Simulation summary

Crystal & Symmetry & Theory & Volume [Å³/atom] \\
\hline
C$_5$ScW$_4$ & P6$_3$/mmc & DFT-r2SCAN & 10.6 \\